First-principles data

| formula | space group | system | functional | remark | result |
|---|---|---|---|---|---|
| Ag₂ClI | P3m1 | - | GFN1-xTB (tight binding) | - | elastic constant C13 31.29 GPa; elastic constant C33 53.29 GPa; elastic constant C44 4.90 GPa; Poisson's ratio (Hill average) 0.415; longitudinal speed of sound in a polycrystal 3.121 km/s; transverse speed of sound in a polycrystal 1.192 km/s |
| intermetallic CdAg₃ | Pm3̄m | - | PBEsol | - | density 10.43 g/cm³; mean distance to the nearest neighbour 2.906 Å; lattice constant a 4.110 Å; mean distance from the Cd site to its 12 nearest neighbours 2.906 Å |
| Y4ZrN5 | I4/m | - | PET-OMAD-S (machine-learned potential) | - | elastic constant C44 131.7 GPa; Poisson's ratio (Hill average) 0.210; longitudinal speed of sound in a polycrystal 7.744 km/s; transverse speed of sound in a polycrystal 4.689 km/s; elastic Debye temperature 646.1 K |
| intermetallic AuZn₈ | I4/mmm | - | PET-MAD-S 1.6 (machine-learned potential) | without LO-TO splitting | highest zone-center phonon 168 cm⁻¹ |
| intermetallic Fe₇Pd | I4/mmm | - | PBEsol | - | density 8.803 g/cm³; mean distance to the nearest neighbour 2.454 Å; lattice constant a 4.031 Å; lattice constant c 11.55 Å; mean distance from the Pd site to its 8 nearest neighbours 2.520 Å |
| niobium gallium carbide (Nb₄GaC₂) | R3̄m | -2% [112̄0] uniaxial strain | r2SCAN | - | volume 14.2 Å³ per atom |
| Cd₂GeSiAs₄ | I4̄2m | at the lattice parameters of Cd₂SnSiAs₄ | LDA | - | density of states within about 0.2 eV of the Fermi level 0.261 states/eV per atom |
| SnAs₄Se₇ | P3̄m1 | +2.4% [112̄0] uniaxial strain | B1WC | doubtful | computed smallest direct gap 0.743 eV |